monoclinic HfO2 in P2_1/c, Lu_Hf, spin magnetic moments of 1 and 0 μB in charge states 0 and -1, respectively / DD-r2SCAN (remark: the same atoms are lower as another defect; the host also self-traps holes; such values missed their lab check) / vertical photoionization energy (hole release from charge 0): 2.32 eV